{"formula": "HfO2", "sg": "Pca2_1", "case": "nearest-neighbor Si(Hf)–Zr(Hf) pair, charge -1, spin 1/2, about C1 symmetry, nucleus: Hf with 7 O at 2.11 to 2.25 Å, 3.28 Å from the atom with the most spin", "xc": "DD-PBE0 on HSE06 geometries", "remark": "the electron may be partly the host's own", "spin density integrated over the atom's Voronoi cell [electrons]": 0.008}
{"formula": "4H-SiC", "sg": "P6_3mc", "case": "arsenic incorporated on the silicon sublattice adjacent to vanadium incorporated on the silicon sublattice, 4H polytype, charge +1, spin 1/2, on the hexagonal site of Si and the quasi-cubic site of Si, about Cs symmetry, nucleus: Si with 4 C at 1.86 to 1.89 Å, 3.11 Å from the atom with the most spin, mean of 2 alike", "xc": "r2SCAN on HSE06 geometries", "spin density integrated over the atom's Voronoi cell [electrons]": 0.010}